Computed values

strontium zinc oxide (SrZnO2) (Pnma), n-type conduction
functional: r2SCAN with spin–orbit coupling
Seebeck coefficient at 300 K (doping 1e+18 per cm³): -356 μV/K
Seebeck coefficient at 300 K (doping 1e+19 per cm³): -171 μV/K
Seebeck coefficient at 300 K (doping 1e+20 per cm³): -49 μV/K